First-principles data

r2SCAN meta-GGA predicts that the (100) face of WFePt2 (space group I4/mmm, tetragonal) (thickness t = 3.8 Å) has an electron work function of 5.08 eV.

HSE06 hybrid DFT predicts that the P_{Te} defect (3-fold site) in Sb4Te3 (space group R-3m, rhombohedral) (1/12 substitution) (remark: doubtful: it includes the strain energy of another functional's geometry) has an energy of substitution of 0.66 eV.

r²SCAN+rVV10 gives the Va_{I}^0 defect in Rb2MnI6 (space group Fm-3m, cubic) (simulation box of 36 atoms) a total spin moment ms of the cell of 13 Bohr magnetons and a maximum atom-resolved spin moment of 4.058 Bohr magnetons.

r2SCAN meta-GGA gives the (010) face of Sc3NO3 (space group P21/m, monoclinic) (thickness t = 6.3 Å) a calculated minimum vertical band gap of 3.038 eV.

HSE06 hybrid DFT gives the Cr_{V} defect in SrV2O5 (space group Pmmn, orthorhombic) (1/8 substitution) an energy of substitution of 2.67 eV.

mBEEF predicts that the Nb_{Ta}^0 defect in TaNbMo6 (space group P4/mmm, tetragonal) (32-atom simulation cell, with respect to the elemental phases) (remark: doubtful: it includes the strain energy of another functional's geometry) has a formation energy E_f of 0.12 eV.

GAM predicts that the Pd_{Pt}^0 defect (7-fold site) in SrCa2Pt8Pd (space group C2/m, monoclinic) (36-atom simulation cell, with respect to the elemental phases) (remark: doubtful: it includes the strain energy of another functional's geometry) has a formation energy E_f of 0.27 eV.

r2SCAN meta-GGA predicts that a neutral He interstitial in Ir4Ga3Al (space group P4/mmm) (32-atom cell) has a maximum host-atom displacement of 0.767 Å.

DFT-LDA predicts that the Va_{H}^0 defect in Cs4HClBr2 (space group P2/m, monoclinic) (32-atom simulation cell, with respect to the elemental phases) (remark: doubtful: it includes the strain energy of another functional's geometry) has a formation energy E_f of 0.12 eV.

r2SCAN meta-GGA predicts that the Va_{Zr}^0 defect (next to 1 N) in Zr2Nb2CN (space group P4mm, tetragonal) (simulation box of 24 atoms) has an avg. 1NN radial relaxation around the defect (+ outward, − inward) of 0.014 Å and a maximum host-atom displacement of 0.112 Å.

r2SCAN meta-GGA predicts that LaPd4Sn2 (space group I4/mcm, tetragonal) has a density of states within about 0.4 eV of the Fermi energy of 0.465 states/eV per atom.

HSE12 predicts that Hf substituting for Mg (3-fold site) in Mg3BN3 (space group P63/mmc) (1 in 18) (remark: doubtful: the moment doesn't fit the electron count, so bands are partly filled on this k-mesh) has a calculated maximum bandgap in the neighbourhood of the Fermi energy of 1.528 eV, a calculated energy of the lowest unoccupied state relative to the highest occupied state of 0.000 eV, a total spin moment ms of the cell of 1 Bohr magnetons and a maximum atom-resolved spin moment of 0.187 Bohr magnetons.

PBEsol+D3 gives strontium nitride hydride (Sr2NH) (space group R-3m, rhombohedral) a formation enthalpy of -0.98 eV atom⁻¹.

DFT (PBEsol) predicts that the Fe_{Co} defect in Co4Pt5Ni4 (space group P-1, triclinic) (1/8 substitution) has a lattice parameter a of 3.659 Å, a unit-cell parameter b of 6.895 Å, a cell length c of 6.894 Å, a mean distance between the dopant and its 12 nearest neighbours of 2.601 Å and a relative change in mean atomic volume of 0.271 %.

r²SCAN+D3(BJ) gives HfSnS4 (space group P21/m, monoclinic) a calculated energy gap of 1.40 eV.

r2SCAN meta-GGA gives the (11-20) face of CoPt2Ni2Si4 (space group P3m1, trigonal) (thickness t = 3.9 Å) a calculated energy gap of 0.00 eV.

PET-OMAD-S (machine-learned potential) gives the (010) surface of GeS2 (space group Fdd2) (9.4 Å film) a surface energy γ of 0.26 J/m2.

HSE06 hybrid DFT gives Fe2RhPd (space group P4/mmm) a density of states within about 0.4 eV of the Fermi energy of 0.398 states/eV per atom and a maximum atom-resolved spin moment of 3.624 Bohr magnetons.

DFT (PBEsol) predicts that orthorhombic yttrium indate has a mh* (harmonic average over directions) of 1.188 m_e, a polycrystalline shear modulus in the Voigt-Reuss-Hill approximation of 57.90 GPa, an E_Hill of 154.7 GPa, a VRH Poisson's ratio of 0.336 and a polycrystalline P-wave velocity of 5.997 km s⁻¹.

r²SCAN+rVV10 gives FeNi5B6 (space group Amm2) a density of states within about 0.4 eV of the Fermi energy of 0.304 states/eV per atom, a spin polarisation of the electronic states near the Fermi level of -4.85 % and a maximum atom-resolved spin moment of 1.587 Bohr magnetons.

HSE06 hybrid DFT gives Mg substituting for Ag in RbAgHgSe2 (space group C2/m) (1 in 6) (remark: doubtful: it includes the strain energy of another functional's geometry) an energy of substitution of -1.36 eV.

SCAN+rVV10 gives a neutral C interstitial in Sr8AuAs5 (space group I-4) (28-atom cell, from the pure elements) (remark: doubtful: it includes the strain energy of another functional's geometry) a formation energy E_f of 3.20 eV.

DFT (PBEsol) gives the (001) face of LiTiSi2O6 clinopyroxene (space group C2/c, monoclinic) (thickness t = 9.9 Å) a VBM depth below vacuum of 5.71 eV.

DFT (PBEsol) predicts that the (100) face of Y3AsS2 (space group Immm, orthorhombic) (thickness t = 5.9 Å) has a surface energy γ of 1.29 J/m2.